First-principles data

At the LC-ωPBE + transition-state theory with a kT/h prefactor level, a near-interface Ge DB (three O back bonds) in nitrided GeO2 on Ge(001) (5.1 Å into the amorphous GeO2 from interface 1, total charge 0, reaction: Ge• + HCl → Ge-Cl + H) (remark: one path at one site in one model; the released atom ends up bonded, not free; not checked against measurements) shows a common logarithm of the forward rate coefficient in s⁻¹, with zero-point correction, at 125 °C of 2.1, a common logarithm of the forward rate coefficient in s⁻¹, with zero-point correction, at 400 °C of 6.8, a log10 of the ZPE-corrected reverse rate constant in s⁻¹ at 125 °C of -3.2 and a log10 of the ZPE-corrected reverse rate constant in s⁻¹ at 400 °C of 3.6.
According to r2SCAN + transition-state theory with a kT/h prefactor, a regular bond between Si and O near the interface of monoclinic HfO2(001) on non-crystalline SiO2 (0.6 Å into the amorphous SiO2 from interface 1, total charge 0, reaction: Si-O + a free H atom → Si• + H-O) (remark: one path at one site in one model; the bonds that change differ from those named; not checked against measurements) has a common logarithm of the forward rate coefficient in s⁻¹, with zero-point correction, at 125 °C of 6.2, a common logarithm of the forward rate coefficient in s⁻¹, with zero-point correction, at 400 °C of 9.2, a log10 of the ZPE-corrected reverse rate constant in s⁻¹ at 125 °C of 10.0 and a log10 of the ZPE-corrected reverse rate constant in s⁻¹ at 400 °C of 11.4.
According to RPBE + transition-state theory with a kT/h prefactor, missing O atom near the interface of an Al2SiO5 film on GaN(0001) (0.8 Å into the amorphous Al2SiO5 from interface 1, the Ga face, (0001), of GaN against Al2SiO5, total charge 0, reaction: the O vacancy + H2 → 2 H on its cations) (remark: one path at one site in one model; the reactants have a lower arrangement; not checked against measurements) has a common logarithm of the forward rate coefficient in s⁻¹, with zero-point correction, at 125 °C of 7.1 and a common logarithm of the forward rate coefficient in s⁻¹, with zero-point correction, at 400 °C of 9.7.
At the RPBE + transition-state theory with a kT/h prefactor level, an O vacancy near the interface of HfSiO4 on Si(001) (0.9 Å into the amorphous HfSiO4 from interface 1, the upper (001) face of Si against HfSiO4, total charge 0, reaction: Si-Si + H2 → Si-H + H-Si) (remark: one path at one site in one model; not checked against measurements) shows a common logarithm of the forward rate coefficient in s⁻¹, with zero-point correction, at 125 °C of -4.6, a common logarithm of the forward rate coefficient in s⁻¹, with zero-point correction, at 400 °C of 2.8, a log10 of the ZPE-corrected reverse rate constant in s⁻¹ at 125 °C of -7.3 and a log10 of the ZPE-corrected reverse rate constant in s⁻¹ at 400 °C of 1.2.
According to r2SCAN + transition-state theory with a kT/h prefactor, a regular O atom near the interface of amorphous SiO2 on rutile SnO2(101) (3.7 Å into the amorphous SiO2 from interface 1, total charge +1, reaction: O-H → H on another O, sought towards the channel's middle) (remark: one path at one site in one model; a higher saddle may be missing; the reactants have a lower arrangement; not checked against measurements) has a common logarithm of the forward rate coefficient in s⁻¹, with zero-point correction, at 125 °C of 6.1 and a common logarithm of the forward rate coefficient in s⁻¹, with zero-point correction, at 400 °C of 9.1.
According to r2SCAN + transition-state theory with a kT/h prefactor, regular Si–O bond, near-interface, SiO2 on GaN(1-100) (1.3 Å into the amorphous SiO2 from interface 1, total charge 0, reaction: Si-O + HF → Si-F + H-O) (remark: one path at one site in one model; not checked against measurements) has a common logarithm of the forward rate coefficient in s⁻¹, with zero-point correction, at 125 °C of -7.4, a common logarithm of the forward rate coefficient in s⁻¹, with zero-point correction, at 400 °C of 1.1, a log10 of the ZPE-corrected reverse rate constant in s⁻¹ at 125 °C of 4.2 and a log10 of the ZPE-corrected reverse rate constant in s⁻¹ at 400 °C of 8.0.
At the r2SCAN + transition-state theory with a kT/h prefactor level, an unsaturated bond on a Si atom bonded to three O atoms, close to the interface of SiO2 on Si0.5Ge0.5(001) strained to match Si (3.6 Å into the amorphous SiO2 from interface 2, total charge 0, reaction: Si-H → bare Si + H on a nearby anion) (remark: one path at one site in one model; the same calculation in HSE06 missed its lab check) shows a common logarithm of the forward rate coefficient in s⁻¹, with zero-point correction, at 125 °C of -33.0, a common logarithm of the forward rate coefficient in s⁻¹, with zero-point correction, at 400 °C of -14.0, a log10 of the ZPE-corrected reverse rate constant in s⁻¹ at 125 °C of 0.3 and a log10 of the ZPE-corrected reverse rate constant in s⁻¹ at 400 °C of 5.7.
According to r2SCAN + transition-state theory with a kT/h prefactor, an interfacial As dangling bond (two Ga and one As back-bond) in Al2O3 on As-terminated GaAs(001) (1.6 Å into the GaAs from interface 2, the lower As-terminated (001) face of GaAs against Al2O3, total charge +1, reaction: As-H + H in a bond of the channel → bare As + H2) (remark: one path at one site in one model; a route with other bond changes is lower; the bonds that change differ from those named; an end point may not be fully relaxed; not checked against measurements) has a common logarithm of the forward rate coefficient in s⁻¹, with zero-point correction, at 125 °C of -10.8 and a common logarithm of the forward rate coefficient in s⁻¹, with zero-point correction, at 400 °C of -0.9.